Simulation summary

[PBEsol] (001) tetragonal Ti3CN2 surface (space group I4/mmm), t_film = 19.1 Å: specific surface energy = 1.33 J/m^2
[HSE06] rhombohedral TiVO3 (space group R3c) (remark: not the ground state): theoretical largest Eg near the Fermi energy = 0.631 eV, theoretical highest occupied to lowest unoccupied eigenvalue gap = 0.631 eV, maximum spin magnetic moment on a single atom = 2.410 Bohr magnetons
[PBE] TaWC (space group P3m1), neutral C vacancy, 27-atom cell, from the pure elements: defect formation enthalpy ΔHf = 1.99 eV
[HSE06@PBE] (11-20) trigonal Sn2GeSeTe2 surface (space group P3m1), t_film = 4.3 Å: IP = 4.87 eV
[PBEsol] orthorhombic TiTaSi4 (space group F222), In_Si (10-fold site), 1 in every 24 substituted: a-axis lattice constant = 4.815 Å, b lattice parameter = 8.294 Å, c-axis lattice parameter = 8.602 Å, avg. dopant–NN distance (10 neighbors) = 2.752 Å, ΔV/V (per-atom volumes) = 1.873 %
[PBE+D3(BJ)] monoclinic ordered Cd0.5Zn0.5Cl2 (space group P2/m): mean interlayer spacing ⟨d⟩ = 5.848 Å
[HSE06@PBE] Mg3H2Cl4 (space group I4/mmm): theoretical minimum vertical band gap = 5.221 eV
[PET-OMAD-S (machine-learned potential)] monoclinic ordered GeSe0.25S0.75 (space group Pm) (remark: doubtful: it includes the strain energy of another functional's geometry): GeSe–GeS mixing energy (Pnma endmembers as reference) = 4.613 meV atom⁻¹